According to HSE06@PBE, monoclinic ordered In0.25Ga0.5Al0.25P (Pm) has a calculated band gap of 1.97 eV.

At the SCAN level, monoclinic InGa2Al3N6 (Cm) shows a mean electron mass of 0.22 electron masses.